DFT results

formula, system, functional, remark, result
clean W(110), "one impact of a neutral 15 eV Ar atom, incident along the normal, on a line that passes 0.87 Å from W at the top and 0.84 Å from W 2.1 Å below the top, slab at 0 K, depths below the host's highest atom, negative above it", r²SCAN molecular dynamics, "one trajectory, not a mean", depth of the projectile at t = 1.3 fs -4.19 Å; depth of the projectile at t = 8.9 fs -3.54 Å; depth of the projectile at t = 16.6 fs -2.89 Å; depth of the projectile at t = 24.4 fs -2.24 Å; depth of the projectile at t = 32.9 fs -1.61 Å; depth of the projectile at t = 37 fs -1.41 Å
clean Pt(111), "one impact of a neutral 4 eV Xe atom, incident at 45° from the normal, on a line that passes 1.71 Å from Pt at the top and 0.47 Å from Pt at the top, slab at 0 K, depths below the host's highest atom, negative above it", r²SCAN molecular dynamics, "one trajectory, not a mean", depth of the projectile at t = 142.2 fs -2.12 Å; depth of the projectile at t = 172.2 fs -2.09 Å; depth of the projectile at t = 244.2 fs -2.65 Å; depth of the projectile at t = 304.2 fs -3.30 Å; depth of the projectile at t = 364.2 fs -3.94 Å; depth of the projectile at t = 430.2 fs -4.62 Å